1. GeSi2N4 (space group Cc), neutral V_Si defect (site 1 of 2), 28-atom supercell: DFT-PBEsol mean outward shift of the defect site's first shell of neighbours 0.083 Å, largest shift of a host atom 0.208 Å
2. Cu2ZnSnS4 (space group I-4), neutral V_Cu defect (site 1 of 2), 32-atom supercell: DFT-PBE mean outward shift of the defect site's first shell of neighbours -0.034 Å, largest shift of a host atom 0.077 Å
3. SnCuPF (space group P4/mmm), neutral V_Cu defect, 32-atom supercell: DFT-PBE mean outward shift of the defect site's first shell of neighbours 0.059 Å, largest shift of a host atom 0.188 Å
4. Ga2AlAs3 (space group P3m1), neutral V_Al defect, 54-atom supercell: DFT-PBE mean outward shift of the defect site's first shell of neighbours -0.167 Å, largest shift of a host atom 0.283 Å